inverse spinel dizinc stannate [#74], ion: H, by: interstitial, directions: 1 by a learned potential (on structures that it relaxed and DFT didn't) → lowest barrier to long-range interstitial H migration from a machine-learned interatomic potential 0.258 eV
V8C7 [#212], ion: H, by: interstitial, directions: 1 by a learned potential (on structures that it relaxed and DFT didn't) → lowest barrier to long-range interstitial H migration from a machine-learned interatomic potential 2.40 eV
ZrNi2Si2 [#139], ion: H, by: interstitial, directions: 1 by a learned potential (on structures that it relaxed and DFT didn't) → lowest barrier to long-range interstitial H migration from a machine-learned interatomic potential 0.41 eV
Hf7SiO16 [#1], ion: H, by: interstitial, directions: 1 by a learned potential (on structures that it relaxed and DFT didn't) → lowest barrier to long-range interstitial H migration from a machine-learned interatomic potential 1.12 eV
BaCaO2 [#166], ion: H, by: interstitial, directions: 1 by a learned potential (on structures that it relaxed and DFT didn't) → lowest barrier to long-range interstitial H migration from a machine-learned interatomic potential 0.47 eV
thortveitite-type scandium digermanate [#12], ion: H, by: interstitial, directions: 1 by a learned potential (on structures that it relaxed and DFT didn't) → lowest barrier to long-range interstitial H migration from a machine-learned interatomic potential 0.607 eV
Mg3FeO4 [Pm-3m], ion: H, by: interstitial, directions: 1 by a learned potential (on structures that it relaxed and DFT didn't) → lowest barrier to long-range interstitial H migration from a machine-learned interatomic potential 0.452 eV